Q: What does HSE06 on r²SCAN geometries give for an O atom (bonded to 2 In and 2 Zn; 3.81 Å from the defect) at interstitial H (charge +1; as a hydroxyl; nearest metals Zn at 2.4 Å, Zn at 2.6 Å, Zn at 2.6 Å, In at 2.7 Å and In at 2.8 Å) in amorphous In-Zn oxide (In:Zn = 1:2) (remark: such values missed their lab check; a learned potential made the glass)?
A: The quadrupole coupling C_Q of ¹⁷O is 2.42 MHz.

Task: estimate the r²SCAN + T-matrix and Boltzmann transport result for a substitutional Hf impurity at the Ga site (Hf<sub>Ga</sub>) in corundum-type gallia (q = +1, defect density 1×10²⁰ cm⁻³, without phonon-carrier scattering, orientational average) (remark: this method missed its lab check on dopants that give free carriers; the defect's scattering is probably a little low).
Answer: lattice thermal conductivity at 300 K (with only the defect's force-constant change) 15.6 W/(m K)

Q: What does LDA give for wurtzite AlN alloyed with B at 12.5% of the cation sites (unstressed, disorder represented by a single Al<sub>42</sub>B<sub>6</sub>N<sub>48</sub> quasirandom cell)?
A: The static permittivity perpendicular to c (at fixed strain) is 8.56 and the static permittivity along c (at fixed strain) is 10.02.

Task: estimate the transition-state theory on rev-vdW-DF2//r²SCAN+rVV10 result for tricarbonyl(trimethylenemethane)ruthenium adsorbed on a full inhibitor layer of aniline (bound by aniline → C6H6N* + ½ H2; 1.9 per nm²) on bare Ru(0001) (1.57 nm² cell, gas at 10 Pa) (remark: not checked against measurements; with estimated vibrations).
Answer: log10 of the equilibrium fractional coverage by the intact molecule, ignoring reactions (250 °C) 0.0

Q: What does r²SCAN+rVV10 give for originally bare AlN(10-10) in which 1.1 N per nm² were replaced by 3 Br apiece (simulation cell with a 0.93 nm² cross-section parallel to the surface) (remark: from a provisional projection)?
A: The mean ICOHP of the intact back bonds to N before the modification (surface Al bonded to 1 Br of the added atoms) is -5.94 eV and the mean ICOHP of the intact back bonds to N after the modification (surface Al bonded to 1 Br of the added atoms) is -5.74 eV.

Task: estimate the rev-vdW-DF2 result for the surface reaction cyclo[CH(O)CH<sub>2</sub>CH<sub>2</sub>CHCHCH](ads) → cyclo[CCHCH(O)CH<sub>2</sub>CH<sub>2</sub>CH](ads) + H(ads) on W(110).
Answer: C-H distance in the transition state (breaking bond) 1.60 Å, magnitude of the transition state's imaginary frequency (rigid slab) 992 cm-1, net Bader charge on the adsorbate in the transition state -1.75 e and zero-point correction to the forward barrier -0.14 eV

Task: estimate the CCSD(T)//PBE0-D3(BJ) result for the gas-phase reaction SnH3(OiPr) → SnH4 + Me2CO (remark: not checked against measurements).
Answer: reaction enthalpy at 298 K 64.6 kJ/mol

Q: What does r²SCAN+rVV10 give for CH<sub>2</sub>F<sub>2</sub> on O-precovered Ir(111) (quarter monolayer, fcc hollows, 2×2 periodicity) (molecularly adsorbed at 0.98 per nm²) (remark: not checked against measurements)?
A: The adsorption energy (negative if bound) is -0.40 eV.

Q: What does rev-vdW-DF2 give for CH<sub>2</sub>NC/ε-TaN(10-11) (N-terminated surface)?
A: The net Bader charge on the adsorbate is -1.40 e, the work function change on adsorption (one adsorbate per 1.12 nm²) is 0.19 eV and the highest harmonic wavenumber of the adsorbate is 3063 cm-1.

Q: What does r²SCAN+rVV10 give for F adatom on OH/H-terminated GaN(10-10) (one OH per top Ga, one H per top N) (surface coverage 1.01 /nm²) (remark: a bond of the surface opens)?
A: The net Bader charge on the adsorbate is -0.79 e, the vacuum level shift on adsorption is 0.21 eV and the magnitude of the adsorbate's Hirshfeld spin moment is 0.00 μB.

Q: What does CCSD(T)//ωB97X-D3(BJ) give for gaseous AuCl(PH3) (name: chloro(phosphine)gold) (remark: not checked against measurements; the ion may have a lower form)?
A: The adiabatic electron affinity is 0.23 eV and the anion vertical detachment energy is 1.39 eV.

Q: What does RPBE//r²SCAN+rVV10 give for the reaction SiH2Cl2(g) → SiHCl2* + H* (dissociative adsorption) at the two atoms of one dimer (bare Si and bare Si) on clean Si(001)-2×1, strained by +3.0% in its plane (2.51 nm² cell) (remark: r2SCAN+rVV10 missed its lab check on barriers)?
A: The activation barrier (from the adsorbed state) is 0.08 eV, the transition-state energy (relative to the separated reactants) is 0.28 eV, the reverse barrier is 2.01 eV and the overall barrier (largest rise from any state to a later one) is 0.28 eV.

Q: What does scalar-relativistic r²SCAN give for a pair of neutral As and Cs atoms in vacuum (lowest state identified, spin-unrestricted SCF)?
A: The expectation value of S² (1.3 Å apart) is 0.00, the expectation value of S² (1.4 Å apart) is 0.00, the expectation value of S² (1.5 Å apart) is 0.00, the expectation value of S² (1.6 Å apart) is 0.00, the expectation value of S² (1.8 Å apart) is 0.00 and the expectation value of S² (2 Å apart) is 0.00.

Task: estimate the r²SCAN+rVV10 result for La/Nb co-substituted Pca2₁ HfO<sub>2</sub> (La on 3.12% of cation sites, Nb on 3.12% of cation sites) (unstressed, disorder represented by a single Hf<sub>30</sub>LaNbO<sub>64</sub> quasirandom cell).
Answer: density 10.259 g/cm³ and effective polar phonon frequency 303 cm-1

Task: estimate the RPBE on r²SCAN geometries result for the recoil ejection of O from the surface of bare α-quartz SiO2(0001), closed by siloxane bridges (kick 50° from the outward normal at a random open azimuth to the O atom, which has 2 O-Si bonds to the surface and is outermost, 1.44 nm² cell at 0 K) (remark: not checked against measurements).
Answer: frozen-atom removal energy (to take neutral O far away with every atom frozen) 8.29 eV

Task: estimate the r2SCAN result for nitrogen incorporated in place of oxygen in a low-density amorphous InGaZnO<sub>4</sub> network (mass density 4.75 g/cm³) (fourfold-coordinated O site, originally 1.88 Å from Ga, 2.01 Å from Zn, 2.26 and 2.45 Å from two In) (remark: a learned potential made the glass; not checked against measurements, and a related check on crystals missed; one site in one model).
Answer: transition level above valence band (+1/-1) 0.80 eV